Task: estimate the HSE06 + spin-orbit coupling result for AlAs0.125Sb0.875/Al0.5625Ga0.4375As0.875Sb0.125 on InP(001).
Answer: Ec(Al0.5625Ga0.4375As0.875Sb0.125) - Ec(AlAs0.125Sb0.875) -0.121 eV, Ev(AlAs0.125Sb0.875) - Ev(Al0.5625Ga0.4375As0.875Sb0.125) 0.381 eV, calculated band gap of AlAs0.125Sb0.875 1.176 eV and calculated band gap of Al0.5625Ga0.4375As0.875Sb0.125 1.437 eV

Task: estimate the r2SCAN+rVV10 with HSE06 band edges result for an orthorhombic PdSi(111) contact to Th3P4-type Th3Sb4(110) (remark: this method failed a lab check: a barrier's change between two metals on one substrate).
Answer: electron Schottky barrier -0.10 eV and hole Schottky barrier 0.24 eV

Task: estimate the r2SCAN with HSE06 band edges result for ErSi on Si(001), with segregated Zn (remark: this method failed its lab check; 4f levels left out).
Answer: electron Schottky barrier 0.46 eV and hole Schottky barrier 0.65 eV

Q: What does r2SCAN with HSE06 band edges give for the Zr5Si3/Si(110) interface, with Mg segregated at the interface (remark: this method failed its lab check)?
A: The electron Schottky barrier is 0.52 eV and the hole Schottky barrier is 0.60 eV.

Task: estimate the r2SCAN+rVV10 result for tetragonal ZrH2(101) with a tetragonal Hf3Si2(100) overlayer.
Answer: ideal work of separation (W_sep) 2.55 J m⁻², shortest nearest-neighbor distance across the interface 2.01 Å and contact potential difference (CPD) 0.15 eV

Task: estimate the HSE06 + spin-orbit coupling result for the InxAl1−xAs (x = 0.625)/InxGa1−xAs (x = 0.25) heterojunction, strained to InP (001).
Answer: Ec(In0.25Ga0.75As) - Ec(In0.625Al0.375As) -0.289 eV, Ev(In0.625Al0.375As) - Ev(In0.25Ga0.75As) -0.251 eV, calculated band gap of In0.625Al0.375As 1.149 eV and calculated band gap of In0.25Ga0.75As 0.609 eV

Q: What does r2SCAN with hybrid band edges give for the a-Al0.7Mg0.3O1.35/GaAs heterojunction (remark: a learned potential made the glass; this method failed its lab check)?
A: The conduction band offset (barrier for electrons) is 2.121 eV and the valence band offset (barrier for holes) is 3.603 eV.

Task: estimate the r2SCAN+rVV10 with HSE06 band edges result for a cubic Si(110)/SiC(110) [F-43m] heterostructure.
Answer: Ev(Si) - Ev(SiC) 1.40 eV and Ec(Si) - Ec(SiC) 0.29 eV
Experiment gives the interface of Si with SiC (amorphous) a valence band offset of 0.6 eV (in size, film, both layers hydrogenated amorphous, stoichiometric SiC, approximate, XPS).